DFT results

Formula	Symmetry	Case	Functional	Remark	Result
a shorted capacitor of tetragonal (P4mm) BaTiO3 (001) between Ni-ended NiAl(001) electrodes	-	16 cation planes thick, ending in TiO2 below and BaO above, CsCl-type NiAl strained to fit the film, abrupt single-domain model, polarized toward the top interface, planes counted from the interface that the polarization points away from	r2SCAN+rVV10	not checked against measurements	density of states at the Fermi level in cation plane 1 0.23 per eV per cation; density of states at the Fermi level in cation plane 2 0.0053 per eV per cation; density of states at the Fermi level in cation plane 3 0.015 per eV per cation; density of states at the Fermi level in cation plane 4 0.00022 per eV per cation; density of states at the Fermi level in cation plane 5 0.00088 per eV per cation; density of states at the Fermi level in cation plane 6 9.7e-06 per eV per cation
methyl-functionalized amorphous SiO₂ (model of SiOCH) with 2.8 Si-CH₃/nm² and 1.4 OH/nm²	-	reaction OH* + CF3COOH → O2CCF3* + H2O, 1.45 nm² cell	HSE06-D3(BJ)//r2SCAN+rVV10	r2SCAN+rVV10 missed its lab check on barriers; one patch of a glass that a learned potential made; the slab may have a lower form	activation barrier (from the adsorbed state) 1.09 eV; transition-state energy (relative to the separated reactants) 0.29 eV
gaseous cymene	-	cymene: p-cymene	PBE0-D3(BJ)	-	dipole moment 0.03 D; HOMO energy -6.66 eV; calculated HOMO-LUMO gap 6.50 eV; zero-point energy 558.0 kJ/mol; standard entropy at 298 K 419 J/(mol K)
bare NiSi(010), in the setting Pnma, whose b is the shortest axis	-	C atom (in CH3Al; bonded to 3 H and Al) of reacted AlHMe2 (split into CH4Al (on Ni and Si) and CH3 (on Si)), coverage 0.89 per nm²	r2SCAN on r2SCAN+rVV10 geometries	the thin slab distorts; the surface is metastable, as it has a lower form; other products may be lower	Bader charge of C (ground state) -0.75 e; Bader charge of C (with the core hole, counting its charge) -1.34 e; adsorbate's gain of Bader electrons with the core hole (which overstates the charge transfer) 0.47
free-standing α-Al₂O₃(011̄2) slab (corundum, R3̄c) with 8 cation layers	-	indexed on a 4.8 × 4.8 × 13.0 Å cell, at +2% biaxial strain, bare	r2SCAN+rVV10	not checked against measurements; the k-mesh can miss a band edge	ionisation energy (mean of both faces) 6.63 eV; electron affinity (mean of both faces) 1.86 eV; calculated band gap (counting any surface states) 4.77 eV
Si(110) surface with all other sites capped by H	-	band of the Si-H stretch of SiH bonded to three Si (3 modes per cell) at the reacting site before the step Cl* + H* → HCl(g) (at two bonded surface atoms (Si-Cl and Si-H)), 1.3 nm² cell	DFT-PBEsol	-	harmonic wavenumber (intensity-weighted mean) 2098 cm-1
hydroxylated m-ZrO₂(1̄11) surface (4.5 bridging OH/nm²)	-	reaction Ru(EtCp)(NC4H4) → Ru(NC4H4)* + EtCp* (Ru(EtCp)(NC4H4) = (ethylcyclopentadienyl)(pyrrolyl)ruthenium), 1.33 nm² cell, gas at 10 Pa	transition-state theory on rev-vdW-DF2//r2SCAN+rVV10	this method missed its lab check on sticking probabilities; with estimated vibrations	log10 of the rate constant of the reaction from the adsorbed state in s⁻¹ (250 °C) -14.2
clean Si(001)-(2×1) with a top layer of Ge	-	reaction As (second layer) + Ge (top layer) → As (top layer) + Ge (second layer) (direct exchange between the top two layers; the two bonded atoms swap places directly, with no adatom or vacancy to help), 2.36 nm² cell	r2SCAN+rVV10	not checked against measurements; its electronic state is in doubt	activation barrier 1.50 eV; reverse barrier 2.03 eV
a-In–Ga–Zn–O with cation ratio In:Ga:Zn = 2:2:1	-	Ga atom (bonded to 4 O; 3.03 Å from the defect) at interstitial H (charge -1; as a hydroxyl; nearest metals In at 2.6 Å, In at 2.8 Å, In at 2.9 Å, Ga at 3.0 Å and In at 3.1 Å)	HSE06 on r2SCAN geometries	such values missed their lab check; a learned potential made the glass; the structure isn't a minimum in HSE06; metals trap two of the electrons, and in HSE06 such forms are almost never as stable as charge +1; includes a lasting rearrangement of the glass	quadrupole coupling C_Q of ⁷¹Ga 12.6 MHz
gas-phase dissociation GeMe3(OPh) → GeMe2(OPh) + CH3	-	-	B2GP-PLYP-D3(BJ)//ωB97X-D3(BJ)	not checked against measurements	bond dissociation energy at 0 K 3.38 eV
atomic oxygen adsorbed on the Ir(111) surface with 1.9 preadsorbed acetylacetonate ligands per nm²	-	1.61 nm² cell, acac: acetylacetonate	RPBE//rev-vdW-DF2	the same calculation in rev-vdW-DF2 missed its lab check on clean surfaces	formation energy (against H2O(g) and H2(g)) 0.71 eV
gallium nitride	-	Au_{Ga}, net spin 3 μB at charge +1 and 2 μB at charge 0	HSE06 + one-dimensional multiphonon theory	such values missed their lab check badly, and real capture can be far faster	direct multiphonon capture cross-section at 300 K (hole capture at charge 0) 1.9e-15 cm²; direct multiphonon capture cross-section at 150 K (hole capture at charge 0) 1.5e-15 cm²; direct multiphonon capture cross-section at 450 K (hole capture at charge 0) 2.4e-15 cm²; direct multiphonon capture coefficient at 300 K (hole capture at charge 0) 1.9e-08 cm³/s; activation energy of the capture cross-section near 300 K (hole capture at charge 0) 0.01 eV
removal of OH from gaseous TiF₃(OH) to leave TiF₃	-	-	r2SCAN-D4//ωB97X-D3(BJ)	not checked against measurements	bond dissociation energy at 0 K 4.76 eV
4H-SiC	P63mc	interstitial Fe, 4H polytype, charge +1, spin 3/2, about C3v symmetry, nucleus: C with 4 Si at 1.86 to 2.01 Å and 1 Fe at 2.09 Å, 2.09 Å from the atom with the most spin, mean of 3 alike	r2SCAN on HSE06 geometries	in a test radical the isotropic part was over 25% off the all-electron value	isotropic ¹³C hyperfine coupling a 6.56 MHz; axial ¹³C hyperfine coupling b (A∥ = a + 2b) 1.44 MHz
bare W(110)	-	C atom (bonded to 3 H and Si; one of 3 alike) of intact adsorbed SiMe3Cl, coverage 0.88 per nm²	PBEsol ΔSCF on r2SCAN+rVV10 geometries	not checked against measurements; at best metastable, as a reacted form is lower	core-level C 1s binding-energy shift (relative to C bonded to 3 H and Si in gaseous SiMe3Cl, after adding the adsorbate-free surface's work function) -0.93 eV
scandium-doped wurtzite GaN (33.3% of cation sites) with dopants only in alternate basal planes	-	stress-free, Ga32Sc16N48 cell, single domain	r2SCAN+rVV10	-	clamped-ion piezoelectric constant e33 -0.91 C/m²; internal-strain part of the piezoelectric constant e33 2.22 C/m²; clamped-ion elastic constant C33 357 GPa